Q: What does r²SCAN ΔSCF give for a Ti atom (bonded to 1 C at 2.12 Å, 1 Cl at 2.43 Å, 4 Al at 2.64 to 3.09 Å and 1 Hf at 3.24 Å; bonded to the added Cl; in the electrode's outer plane) at Cl on O's site (2.2 Å into the monoclinic HfO2(001) from the electrode's outer plane) in a stack of metal-insulator-metal stack (monoclinic HfO2(001), Ti3AlC(001) electrodes) (remark: atoms' shifts narrowly missed their lab check; one small model of the interface; the stack's own moments are left out)?
A: The XPS binding-energy shift of Ti 2p from the same atom's defect-free value is -0.45 eV.